At the DFT (r2SCAN) level, Zr4IrBi2 (I4/mcm) shows an orbital-resolved DOS at EF for Zr 4d (eV⁻¹ per Zr atom) of 0.59, an orbital-resolved DOS at EF for Ir 5d (eV⁻¹ per Ir atom) of 0.26, an orbital-resolved DOS at EF for Bi 6s (eV⁻¹ per Bi atom) of 0.003 and an orbital-resolved DOS at EF for Bi 6p (eV⁻¹ per Bi atom) of 0.053.